- Ti5NbC3 in C2/m: r2SCAN density 5.11 g/cm³, energy above competing phases 82 meV/atom, cohesive energy 6.53 eV/atom, states at Fermi level 0.53 per eV per atom
- Sm$_{2}$FeGe$_{4}$ in No. 38: PBEsol density 7.92 g/cm³, energy above competing phases 17 meV/atom, states at Fermi level 0.64 per eV per atom
- Li$_{5}$AsSe$_{4}$Cl$_{2}$ in No. 38: r2SCAN+rVV10 density 3.31 g/cm³, energy above competing phases 22 meV/atom, cohesive energy 3.30 eV/atom
- NbCoB3 in Cmcm: PBEsol density 7.16 g/cm³, energy above competing phases 8 meV/atom, states at Fermi level 0.27 per eV per atom
- Hg$_{3}$Se$_{2}$S in No. 9: r2SCAN+rVV10 density 7.88 g/cm³, energy above competing phases 32 meV/atom, cohesive energy 2.00 eV/atom, states at Fermi level 0.01 per eV per atom
- ordered AlSb$_{0.875}$P$_{0.125}$ in No. 216: HSE06 density 4.06 g/cm³, energy above competing phases 35 meV/atom
- sulvanite Cu$_{3}$NbS$_{4}$: r2SCAN+rVV10 density 4.25 g/cm³, energy above competing phases -28 meV/atom, cohesive energy 4.62 eV/atom
- V$_{7}$W$_{2}$Mo$_{2}$ in No. 12: r2SCAN density 9.77 g/cm³, energy above competing phases 5 meV/atom, cohesive energy 5.53 eV/atom, states at Fermi level 0.97 per eV per atom
- IrSbTe in No. 198: r2SCAN+D4 density 11.06 g/cm³, energy above competing phases -99 meV/atom [expt.: density 11.2 g/cm³ (pyrite type, 298 K, ordered, X-ray density)]
- Cu$_{2}$FeO$_{4}$ in No. 74: r2SCAN+U density 5.72 g/cm³, energy above competing phases 110 meV/atom
- TiFeAs in Pnma: r2SCAN density 7.00 g/cm³, energy above competing phases 38 meV/atom, cohesive energy 4.74 eV/atom, states at Fermi level 0.50 per eV per atom
- Ba$_{2}$CdS$_{3}$ in No. 62: r2SCAN+rVV10 density 4.79 g/cm³, energy above competing phases -28 meV/atom, cohesive energy 4.42 eV/atom
- CuNb2O6 in P42/mnm: r2SCAN density 5.60 g/cm³, energy above competing phases 50 meV/atom, cohesive energy 6.12 eV/atom [expt.: CuNb2O6 (phase not stated): density 5.6 g/cm³]
- Co2MnSi in Imm2: r2SCAN density 7.35 g/cm³, energy above competing phases 198 meV/atom, cohesive energy 4.63 eV/atom, states at Fermi level 0.51 per eV per atom
- CsBaBi in No. 62: r2SCAN+rVV10 density 5.37 g/cm³, energy above competing phases -41 meV/atom, cohesive energy 2.77 eV/atom
- Sc$_{2}$CdN in No. 194: r2SCAN density 5.28 g/cm³, cohesive energy 4.64 eV/atom, states at Fermi level 0.858 per eV per atom
- K$_{2}$B$_{4}$O$_{7}$ in No. 2: r2SCAN density 2.50 g/cm³, energy above competing phases -19 meV/atom, cohesive energy 6.13 eV/atom
- NiAs-type FeSb in No. 194: r2SCAN density 7.99 g/cm³, energy above competing phases 90 meV/atom, cohesive energy 3.52 eV/atom, states at Fermi level 0.51 per eV per atom [expt.: density 8.05 g/cm³ (hexagonal, X-ray diffraction)]
- Al$_{7}$BN$_{8}$ in No. 8: r2SCAN density 3.30 g/cm³, energy above competing phases 136 meV/atom, cohesive energy 5.82 eV/atom
- NiAs-type NiTe, spin polarization neglected: r2SCAN density 8.47 g/cm³, cohesive energy 3.61 eV/atom, states at Fermi level 0.657 per eV per atom [expt.: NiTe (NiAs type, P63/mmc): density 8.37 g/cm³ (X-ray density, X-ray powder diffraction); NiTe (P63/mmc): cohesive energy 660 kJ/mol (heats of formation)]
- cation-ordered orthorhombic ZnTiN$_{2}$: r2SCAN density 4.90 g/cm³, energy above competing phases -57 meV/atom, cohesive energy 5.00 eV/atom
- ZnAl2GeN4 in I-42m: r2SCAN density 4.74 g/cm³, energy above competing phases 9 meV/atom, cohesive energy 4.94 eV/atom
- hexagonal Li$_{2}$O$_{2}$: r2SCAN density 2.39 g/cm³, energy above competing phases -34 meV/atom, cohesive energy 3.74 eV/atom [expt.: density 2.31 g/cm³]
- In$_{2}$SnSe in No. 122: r2SCAN+rVV10 density 5.45 g/cm³, energy above competing phases 54 meV/atom, cohesive energy 3.15 eV/atom